DFT results

compound, space group, case, theory, electron affinity (semilocal DFT) [eV], semilocal ionization energy [eV]
Zn2SnGeN4, Pmn21, (010) surface, DFT-r2SCAN, 4.55, 5.57